Computed values

| Crystal | Symmetry | System | Functional | Result |
|---|---|---|---|---|
| NaRh2GaAs | I4mm | - | r²SCAN+rVV10 | atomic volume 17 Å³ per atom |
| GeSi2O6 | I-42d | - | DFT (PBE) | D_calc 2.64 g/cm3; E_compound − E_competing phases 14 meV atom⁻¹; cohesive energy 5.88 eV/atom |
| Nd2Os3Si3 | #129 | without spin polarization | DFT (r2SCAN) | atomic volume 19 Å³ per atom |
| TlNiF5 | C2/c | - | r²SCAN+U | atomic volume 14 Å³ per atom |